Simulation summary

Compound & Space group & System & Functional & Remark & Result & lab value \\
\hline
rhombohedral MgW$_{2}$CN$_{2}$ & R$\bar{3}$m & - & r2SCAN & - & net magnetic moment 0.00 μB/atom & - \\
TiTa2O7 & P21/c & no spin & r2SCAN+rVV10 & - & density 7.63 g/cm³; cohesive energy 7.35 eV/atom & - \\
V2O(PO4) & I41/amd & - & r2SCAN+U & not an altermagnet & spin polarisation of a current along its best direction 0.00 %; largest altermagnetic splitting 0.00 eV; mean altermagnetic splitting 0.000 eV & - \\
Au2CmBr5 & Fddd & - & r2SCAN+rVV10 & - & density 7.01 g/cm³; energy above competing phases 39 meV/atom; cohesive energy 3.44 eV/atom & - \\
trigonal Ni$_{9}$Se$_{2}$S$_{4}$ & P321 & - & r2SCAN & - & formation energy -0.38 eV/atom & - \\
tetragonal Cr-Ru-Ga-Al compound CrRu$_{4}$Ga$_{2}$Al & I4/mmm & - & r2SCAN & - & bulk modulus 213 GPa & - \\
In2BiSb & Cmmm & (110) surface & r2SCAN+rVV10 & perhaps lowered by a distortion & surface energy 0.31 J/m2 & - \\
orthorhombic ytterbium protactinium oxide YbPaO$_{3}$ & Pnma & - & HSE06 & - & calculated least direct gap 1.84 eV & - \\
monoclinic cesium ruthenium hydride Cs$_{2}$RuH$_{8}$ & C2/c & - & HSE06 & - & calculated band gap 4.25 eV & - \\
monoclinic lead iron oxide PbFe$_{4}$O$_{7}$ & C2/c & - & HSE06 & - & formation energy -1.62 eV/atom & - \\
Sr2Fe3O6Te & I-42m & - & HSE06 & - & calculated band gap 2.39 eV & - \\
orthorhombic Pm-U-Sn compound PmUSn$_{3}$ & Immm & - & r2SCAN & - & formation energy -0.54 eV/atom & - \\
monoclinic SrPb$_{3}$Fe$_{4}$O$_{4}$(BO$_{3}$)$_{4}$ & Pm & - & r2SCAN+U+rVV10 & - & volume 12.1 Å³/atom & - \\
tetragonal zinc iron fluoride ZnFe$_{2}$F$_{8}$ & P$\bar{4}$ & - & r2SCAN+U & - & shear modulus 18 GPa; Young's modulus 46 GPa & - \\
orthorhombic molybdenum platinum phosphide MoPt$_{3}$P$_{5}$ & Pca2$_{1}$ & - & r2SCAN+rVV10 & - & volume 15.8 Å³/atom & - \\
LaPaB8 & P42/mnm & - & PBEsol & - & bulk modulus 202 GPa & - \\
cubic iron germanide Fe$_{3}$Ge & Pm$\bar{3}$m & - & r2SCAN+rVV10 & - & formation energy -0.09 eV/atom & - \\
orthorhombic SeO$_{2}$ & Cmce & NSP calculation & r2SCAN+rVV10 & - & density 3.77 g/cm³; cohesive energy 3.52 eV/atom & SeO2 (selenolite, tetragonal, P42/mbc): density 4.161 g/cm³ (299 K, X-ray diffraction) \\
cubic Mn-Ir-Be compound MnIrBe$_{2}$ & Fm$\bar{3}$m & - & r2SCAN & - & shear modulus 116 GPa; Young's modulus 289 GPa & - \\
rhombohedral strontium scandium titanium sulfide SrSc$_{2}$TiS$_{6}$ & R$\bar{3}$ & - & r2SCAN & - & volume 24.5 Å³/atom & - \\
monoclinic SrCoO$_{2}$F & P2$_{1}$/m & - & r2SCAN+U & - & volume 14.5 Å³/atom & - \\
rhombohedral calcium zinc oxide CaZn$_{2}$O$_{3}$ & R$\bar{3}$m & - & r2SCAN & - & density 5.51 g/cm³; energy above competing phases 211 meV/atom; cohesive energy 4.21 eV/atom & - \\
cubic Ti-Mn-Cu compound Ti$_{2}$MnCu & Fm$\bar{3}$m & - & r2SCAN & - & net magnetic moment 0.00 μB/atom & - \\
tetragonal zinc tin phosphide ZnSnP$_{2}$ & P$\bar{4}$m2 & - & r2SCAN+rVV10 & - & bulk modulus 77 GPa & ZnSnP2 (chalcopyrite, I-42d): bulk modulus 69.4 GPa (298 K) \\